Calculated properties

compound	space group	case	theory	remark	result
ReMo3S5Se3	P3m1	uniaxial [11-20] strain of +1.2%	r²SCAN+D3(BJ)	-	volume 18.8 Å³/atom
GeSb2Se2Te2	-	sheet, -0.75% biaxial strain in its plane	TPSS	doubtful	EA 5.10 eV
PbFe2BaO6	P4/mmm	-	MACE-MPA-0 (machine-learned potential)	-	elastic stiffness constant C44 78.80 GPa; Poisson's ratio (Voigt–Reuss–Hill average) 0.319; polycrystalline longitudinal elastic wave velocity v_l 5.732 km s⁻¹; v_t (polycrystal) 2.955 km s⁻¹; θ_D from the mean sound velocity 421.6 K
WMoSeTe3	P3m1	-0.75% biaxial strain in the (0001) plane	rev-vdW-DF2	-	volume 23.8 Å³/atom